First-principles data

## CoPtSi2 (space group Pmm2)
DFT (PBE) results
average volume per atom: 13 Å³ per atom